{"formula": "Sn2Pt7MgP2", "sg": "I4/mmm", "case": "Mössbauer signal from 119Sn nuclei", "xc": "r²SCAN", "isomer shift against CaSnO3 or SnO2 (Sn) [mm/s]": 2.08, "quadrupole splitting (Sn) [mm/s]": 0.12, "field gradient Vzz (Sn) [×10²¹ V/m²]": -1.40, "field gradient's asymmetry (Sn)": 0.00}
{"formula": "UPaCaS6", "sg": "P-31c", "xc": "r2SCAN+rVV10", "electron density of states mass [m_e]": 10, "effective density of conduction states at 300 K [per cm³]": 7.9e+20, "distance to the next conduction band of its spin [eV]": 0.00, "distance to the conduction bottom of the other spin [eV]": 0.45, "hole density of states mass [m_e]": 20, "effective density of valence states at 300 K [per cm³]": 2.3e+21}
{"formula": "CuYCaS3", "sg": "Cmcm", "xc": "r²SCAN", "field gradient Vzz (Cu) [×10²¹ V/m²]": 1.25, "field gradient's asymmetry (Cu)": 0.50, "quadrupole coupling size (Cu) [MHz]": 6.63, "highest NQR line (Cu) [MHz]": 3.46}
{"formula": "CuPt6Mg5", "sg": "Immm", "xc": "r²SCAN", "elastic constant (C11) [GPa]": 223, "elastic constant (C12) [GPa]": 129, "elastic constant (C13) [GPa]": 104, "elastic constant (C22) [GPa]": 170, "elastic constant (C23) [GPa]": 128, "elastic constant (C33) [GPa]": 224}
{"formula": "ZnNiLa", "sg": "Pnma", "xc": "r²SCAN", "permittivity at 633 nm (ε1)": -2.2, "permittivity at 633 nm (ε2)": 22}
{"formula": "Ti2FePt2CuAl2", "sg": "P-4m2", "xc": "r²SCAN", "elastic constant (C11) [GPa]": 295, "elastic constant (C12) [GPa]": 85.5, "elastic constant (C13) [GPa]": 156, "elastic constant (C33) [GPa]": 222, "elastic constant (C44) [GPa]": 99.8, "elastic constant (C66) [GPa]": 34.3}
{"formula": "Na2ScPuO6", "sg": "R-3", "xc": "r2SCAN+U", "energy above hull [meV/atom]": 50, "density [g/cm³]": 5.64}
{"formula": "AgRuY4", "sg": "F-43m", "xc": "r²SCAN", "absorption of a small sphere in water (400 to 700 nm) [μm²/μm³]": 14, "absorption of a small sphere in water (700 to 1350 nm) [μm²/μm³]": 5.2}